Computed values

Task: estimate the r²SCAN result for Cu7B6Se6 (space group P-1, #2).
Answer: ρ_calc 5.73 g/cm³, cohesive energy of the solid 4.34 eV/atom and DOS at EF 0.18 per eV per atom

Task: estimate the optB86b-vdW result for the barium oxide Ba15O14 (space group Fmmm, #69).
Answer: formation energy per atom -2.64 eV/atom

Task: estimate the GGA-PBEsol result for the (111) surface of Ti2RuRh (space group Fm-3m).
Answer: surface energy σ 2.50 J m-2

Q: What does r²SCAN give for a (010)-oriented surface of K2Hf3O6(O2) (space group Cmcm, #63)?
A: The ionization potential is 3.47 eV.

Task: estimate the r²SCAN result for the chalcopyrite ZnSiP2 (102) surface (space group I-42d, #122).
Answer: surface energy σ 1.01 J m-2

Task: estimate the r²SCAN result for CuSe2 (space group Pnnm).
Answer: hyperbolic window width ΔE 0.00 eV, C*ab 6, CIE L* 69, colour coordinate a* -3, color coordinate b* -5 and smallest principal value of ħω_p 4.30 eV

Q: What does GGA-PBEsol give for a (10-12)-oriented surface of scandium zirconium phosphide Sc4ZrP5 (space group P6_3/mmc, #194)?
A: The electron work function is 4.08 eV.

Q: What does an optimally tuned hybrid (PBE-based) give for the lithium vanadium oxide LiVO3 (space group R3c, #161)?
A: The calculated lowest direct band gap minus fundamental band gap from the optimally tuned hybrid is 0.30 eV, the tuned short-range exact-exchange admixture is 18.7 % and the spread of the Wannier function used for tuning is 1.10 Å².

Task: estimate the Meep, on r2SCAN with the gap of HSE06 result for ordered Cd0.25Zn0.75MnS2 (space group P-4, #81).
Answer: wire-grid PER at 193 nm 48.8 dB and 193 nm transmittance as a wire-grid polarizer 27 %

Task: estimate the r2SCAN+rVV10 result for NbSI2 (space group P1, #1).
Answer: ρ_calc 5.07 g/cm³, signed distance to the hull of all other phases (positive above) 132 meV per atom and cohesive energy of the solid 3.91 eV/atom

Task: estimate the anisotropic Eliashberg theory in r2SCAN result for ScTi6B4N5 (space group R3m).
Answer: Tc within anisotropic Migdal-Eliashberg theory at the r2SCAN level 3.3 K

Q: What does r²SCAN give for the cadmium hafnium niobium oxide Cd2HfNbO6 (space group R-3, #148)?
A: The ρ_calc is 6.30 g/cm³, the signed distance to the hull of all other phases (positive above) is 70 meV per atom and the cohesive energy of the solid is 5.70 eV/atom.